{"compound": "Sc4SnC2Sb", "space_group": "P-6m2", "method": "DFT (PBEsol)", "bulk modulus [GPa]": 103}
{"compound": "LT-zirconium(IV) molybdate", "system": "+2% uniaxial deformation along [010]", "method": "r²SCAN+D3(BJ)-ATM", "calculated band gap [eV]": 3.6}
{"compound": "ordered Rb0.5K2.5P", "space_group": "P3m1", "system": "+1.5% isotropic strain within the (0001) plane", "method": "DFT (PBEsol)", "lowest optical phonon at the zone centre (negative if imaginary) [cm⁻¹]": 48.31}
{"compound": "BaSiN2", "space_group": "I-42d", "method": "r²SCAN+rVV10", "mean electron effective mass [m_e]": 0.76}
{"compound": "ScGaAl2N4", "space_group": "Cmmm", "system": "+0.75% uniaxial strain along [100]", "method": "B1WC", "calculated band gap [eV]": 3.4}
{"compound": "Mg2CdS2Se", "space_group": "R3m", "system": "under 4 GPa", "method": "hybrid DFT (HSE06)", "change in volume [%]": -6.185}
{"compound": "Al4Ni3Ru", "space_group": "Im-3m", "method": "DFT (r2SCAN)", "calculated band gap [eV]": 0.0}
{"compound": "SnGeTe4", "space_group": "P-42c", "method": "DFT (PBEsol)", "highest zone-centre vibration of the computed cell [cm⁻¹]": 239.8}